Within HSE06, B on As's site in zinc-blende AlAs in F-43m is found to have a zero-phonon line (ZPL) for electron capture at q = -1 of 1.28 eV, an E_rel (e⁻ capture at q = -1) of 0.32 eV, an average phonon energy for electron capture in charge state -1 of 45 meV, a lower bound on the HR factor for electron capture at charge -1 of 7.0, a classical NMP barrier (e⁻ capture, initial charge state -1) of 0.73 eV and an emission peak energy for radiative electron capture in charge state -1 of 0.96 eV. Within r2SCAN with HSE06 band edges, Cr on Al's site in YAl3N4 in Cm (an ordered alloy, on the 2a site with 4 N neighbours at a mean 1.95 Å) (remark: this method missed its lab check on levels) is found to have an E_ZPL (hole capture, initial charge 0) of 2.10 eV, a Franck–Condon relaxation energy on hole trapping by the 0 charge state of 0.73 eV, an average phonon energy for hole capture in charge state 0 of 71 meV, a Huang–Rhys factor (lower bound) for hole capture in the 0 charge state of 10.3, a classical barrier for nonradiative hole capture in charge state 0 of 0.64 eV and a luminescence band width at 300 K for capture of a hole by the defect with charge 0 of 0.57 eV. Interstitial Cl in α-Al2O3 in R-3c was studied in r2SCAN with HSE06 band edges (remark: a lower state may be missing; the guest may have taken a host atom's site), where its zero-phonon line (ZPL) for electron capture at q = 0 equals 4.50 eV, its E_rel (e⁻ capture at q = 0) equals 2.64 eV, its average phonon energy for electron capture in charge state 0 equals 86 meV, its lower bound on the HR factor for electron capture at charge 0 equals 30.7, its classical NMP barrier (e⁻ capture, initial charge state 0) equals 0.33 eV and its FWHM at 300 K of the luminescence from electron capture by a centre of charge 0 equals 1.16 eV. Within DD-RSH-CAM, Ti on Ga's site in GaAl7N8 in Cm (an ordered alloy) (remark: this method missed its lab check on levels) is found to have an E_ZPL (hole capture, initial charge 0) of 3.87 eV, a Franck–Condon relaxation energy on hole trapping by the 0 charge state of 0.91 eV, an average phonon energy for hole capture in charge state 0 of 89 meV, a Huang–Rhys factor (lower bound) for hole capture in the 0 charge state of 10.2, a classical barrier for nonradiative hole capture in charge state 0 of 2.44 eV and a peak photon energy emitted if hole capture by the 0 charge state is radiative of 2.97 eV. Within HSE06, H substituting for S in 2H-WS₂ (remark: this method missed its lab check on levels) is found to have an E_ZPL (hole capture, initial charge -1) of 0.96 eV, a Franck–Condon relaxation energy on hole trapping by the -1 charge state of 0.07 eV, a peak photon energy emitted if hole capture by the -1 charge state is radiative of 0.90 eV and a luminescence band width at 300 K for capture of a hole by the defect with charge -1 of 0.14 eV. Bi substituting for In in InAl₇N₈ in Cm (an ordered alloy) was studied in DD-RSH-CAM, where its zero-phonon line (ZPL) for electron capture at q = +2 equals 2.63 eV, its E_rel (e⁻ capture at q = +2) equals 0.82 eV, its average phonon energy for electron capture in charge state +2 equals 87 meV, its lower bound on the HR factor for electron capture at charge +2 equals 9.4, its classical NMP barrier (e⁻ capture, initial charge state +2) equals 1.01 eV and its emission peak energy for radiative electron capture in charge state +2 equals 1.82 eV. Within r2SCAN with HSE06 band edges, interstitial Ti in rutile SnO2 in P42/mnm (remark: a lower state may be missing; an unsure finite-size correction) is found to have an E_ZPL (hole capture, initial charge +3) of 2.11 eV, a Franck–Condon relaxation energy on hole trapping by the +3 charge state of 0.91 eV, an average phonon energy for hole capture in charge state +3 of 68 meV, a Huang–Rhys factor (lower bound) for hole capture in the +3 charge state of 13.3, a classical barrier for nonradiative hole capture in charge state +3 of 0.40 eV and a luminescence band width at 300 K for capture of a hole by the defect with charge +3 of 0.63 eV. Within DD-RSH-CAM, Cr substituting for C in 4H-SiC (on the 2a site with 4 Si neighbours at a mean 1.89 Å) (remark: this method missed its lab check on levels) is found to have a zero-phonon line (ZPL) for electron capture at q = +2 of 2.28 eV, an E_rel (e⁻ capture at q = +2) of 0.59 eV, an average phonon energy for electron capture in charge state +2 of 60 meV, a lower bound on the HR factor for electron capture at charge +2 of 9.7, a classical NMP barrier (e⁻ capture, initial charge state +2) of 1.23 eV and an emission peak energy for radiative electron capture in charge state +2 of 1.70 eV. Within DD-RSH-CAM, Ta substituting for Pb in tetragonal PbTiO₃ in P4mm is found to have an E_ZPL (hole capture, initial charge +2) of 2.68 eV, a Franck–Condon relaxation energy on hole trapping by the +2 charge state of 0.84 eV, an average phonon energy for hole capture in charge state +2 of 73 meV, a Huang–Rhys factor (lower bound) for hole capture in the +2 charge state of 11.5, a classical barrier for nonradiative hole capture in charge state +2 of 1.01 eV and a peak photon energy emitted if hole capture by the +2 charge state is radiative of 1.84 eV. B substituting for Ge in quartz-type GeO₂ was studied in DD-RSH-CAM (remark: this method missed its lab check on levels), where its zero-phonon line (ZPL) for electron capture at q = 0 equals 4.40 eV, its E_rel (e⁻ capture at q = 0) equals 2.43 eV, its average phonon energy for electron capture in charge state 0 equals 55 meV, its lower bound on the HR factor for electron capture at charge 0 equals 44.5, its classical NMP barrier (e⁻ capture, initial charge state 0) equals 0.40 eV and its emission peak energy for radiative electron capture in charge state 0 equals 1.97 eV. Ti at an interstitial site in B-Nb₂O₅ was studied in HSE06 (remark: a lower state may be missing; this method missed its lab check on levels), where its E_ZPL (hole capture, initial charge +3) equals 3.30 eV, its Franck–Condon relaxation energy on hole trapping by the +3 charge state equals 1.22 eV, its average phonon energy for hole capture in charge state +3 equals 72 meV, its Huang–Rhys factor (lower bound) for hole capture in the +3 charge state equals 16.8, its classical barrier for nonradiative hole capture in charge state +3 equals 0.90 eV and its peak photon energy emitted if hole capture by the +3 charge state is radiative equals 2.09 eV. B on O's site in wurtzite BeO in P63mc was studied in HSE06, where its E_ZPL (hole capture, initial charge -1) equals 5.38 eV, its Franck–Condon relaxation energy on hole trapping by the -1 charge state equals 1.73 eV, its average phonon energy for hole capture in charge state -1 equals 87 meV, its Huang–Rhys factor (lower bound) for hole capture in the -1 charge state equals 20.0, its classical barrier for nonradiative hole capture in charge state -1 equals 1.92 eV and its peak photon energy emitted if hole capture by the -1 charge state is radiative equals 3.65 eV. C substituting for Zr in HfZrO₄ in P1̄ (an ordered alloy) was studied in r2SCAN with HSE06 band edges (remark: a charge may not be stable), where its E_ZPL (hole capture, initial charge -1) equals 4.32 eV, its Franck–Condon relaxation energy on hole trapping by the -1 charge state equals 2.14 eV, its average phonon energy for hole capture in charge state -1 equals 93 meV, its Huang–Rhys factor (lower bound) for hole capture in the -1 charge state equals 22.9, its classical barrier for nonradiative hole capture in charge state -1 equals 0.56 eV and its luminescence band width at 300 K for capture of a hole by the defect with charge -1 equals 1.08 eV. La on B's site in cubic BAs in F-43m was studied in DD-RSH-CAM (remark: not converged with the cell's size), where its zero-phonon line (ZPL) for electron capture at q = +1 equals 1.45 eV, its E_rel (e⁻ capture at q = +1) equals 0.16 eV, its average phonon energy for electron capture in charge state +1 equals 37 meV, its lower bound on the HR factor for electron capture at charge +1 equals 4.4, its classical NMP barrier (e⁻ capture, initial charge state +1) equals 2.53 eV and its emission peak energy for radiative electron capture in charge state +1 equals 1.28 eV. Within DD-RSH-CAM, Cu at an interstitial site in diamond (C) (remark: a lower state may be missing; this method missed its lab check on levels) is found to have an E_ZPL (hole capture, initial charge 0) of 3.58 eV, a Franck–Condon relaxation energy on hole trapping by the 0 charge state of 0.73 eV, an average phonon energy for hole capture in charge state 0 of 56 meV, a classical barrier for nonradiative hole capture in charge state 0 of 2.78 eV, a peak photon energy emitted if hole capture by the 0 charge state is radiative of 2.85 eV and a luminescence band width at 300 K for capture of a hole by the defect with charge 0 of 0.53 eV. Within DD-RSH-CAM, Co on Zr's site in monoclinic ZrO2 in P21/c (remark: this method missed its lab check on levels) is found to have a zero-phonon line (ZPL) for electron capture at q = -1 of 3.61 eV, an E_rel (e⁻ capture at q = -1) of 1.24 eV, an average phonon energy for electron capture in charge state -1 of 74 meV, a lower bound on the HR factor for electron capture at charge -1 of 16.7, a classical NMP barrier (e⁻ capture, initial charge state -1) of 1.14 eV and an emission peak energy for radiative electron capture in charge state -1 of 2.37 eV.